DFT results

Q: What does SOGGA give for In₄GaP₃Sb₂ in R3m?
A: The average volume per atom is 27.5 Å^3/atom.

Q: What does DFT-LDA give for ordered Hg₀.₂₅Mg₀.₇₅Se in Amm2?
A: The average volume per atom is 25.9 Å^3/atom.

Task: estimate the TM result for Zr₃Ti₆CN₂ in C2/m (ε_biax = +2.4% in the (001) plane).
Answer: average volume per atom 15.8 Å^3/atom

Q: What does DFT (PBEsol) give for La₄CuIn₃ in Pmm2?
A: The average volume per atom is 29.5 Å^3/atom.

Task: estimate the HSE06 hybrid DFT result for W₂GeP in Cmm2.
Answer: average volume per atom 14.4 Å^3/atom

Task: estimate the r2SCAN meta-GGA result for LaIrPt in Imma.
Answer: average volume per atom 19.4 Å^3/atom

Q: What does r2SCAN meta-GGA give for Hg5Sn3Se8 in R-3m?
A: The average volume per atom is 24.6 Å^3/atom.

Task: estimate the DFT (PBEsol) result for Be3Hg2ZnS6 in P3m1.
Answer: average volume per atom 18.3 Å^3/atom

Q: What does r2SCAN meta-GGA give for CsAlSe2 in Ama2?
A: The average volume per atom is 38.8 Å^3/atom.

Task: estimate the DFT (PBEsol) result for NbRu₇ in Fmm2.
Answer: average volume per atom 13.8 Å^3/atom

Task: estimate the r2SCAN meta-GGA result for SrMgO₂ in P3₁21.
Answer: average volume per atom 15.3 Å^3/atom

Q: What does r2SCAN meta-GGA give for MoRh₆Ga in P4/mmm?
A: The average volume per atom is 13.9 Å^3/atom.